Calculated properties

With r²SCAN on HSE06 geometries, we obtain for a carbon substitutional on silicon paired with a carbon substitutional on silicon in β-Si3N4 (charge -1, spin 1/2, about C1 symmetry, nucleus: N with 1 C at 1.47 Å and 2 Si at 1.76 to 1.78 Å, 1.47 Å from the atom with the most spin) (remark: this charge is never the stable one; in a test radical the isotropic part was over 25% off the all-electron value) an a_iso(¹⁴N) of 0.03 MHz and a ¹⁴N anisotropic hyperfine constant b (A∥ = a + 2b) of 2.28 MHz.

With r²SCAN on HSE06 geometries, we obtain for Si on N's site in wurtzite AlN in P63mc (charge +1, spin 1, about Cs symmetry, nucleus: N with 4 Al at 1.87 to 1.91 Å, 3.14 Å from the atom with the most spin, mean of 2 alike) (remark: in a test radical the isotropic part was over 25% off the all-electron value) an a_iso(¹⁴N) of 7.32 MHz and a ¹⁴N anisotropic hyperfine constant b (A∥ = a + 2b) of 2.14 MHz.

Calculations on interstitial H next to interstitial N in 4H-SiC in P63mc (4H polytype, charge +1, spin 1/2, about Cs symmetry, nucleus: N with 1 C at 1.35 Å and 2 Si at 1.75 to 1.77 Å, part of the defect and with the most spin) with HSE06 yield an a_iso(¹⁴N) of 19.0 MHz, a ¹⁴N anisotropic hyperfine constant b (A∥ = a + 2b) of 25.2 MHz, a ¹⁴N quadrupole coupling constant e²qQ/h of -1.36 MHz, an asymmetry of the EFG tensor of 0.60, a site spin magnetisation (Voronoi-cell integration) of 0.466 electrons and a site-projected net spin of s character (PAW sphere) of 0.013 electrons.

With PBEsol on HSE06 geometries, we obtain for an interstitial hydrogen atom paired with an aluminum substitutional on silicon in sinoite (Si2N2O) (charge -1, spin 1/2, about C1 symmetry, nucleus: N with 2 Si at 1.68 Å and 1 Al at 1.84 Å, 2.46 Å from the atom with the most spin) (remark: this charge is never the stable one) an a_iso(¹⁴N) of 8.44 MHz, a ¹⁴N anisotropic hyperfine constant b (A∥ = a + 2b) of 2.94 MHz and a site spin magnetisation (Voronoi-cell integration) of 0.053 electrons.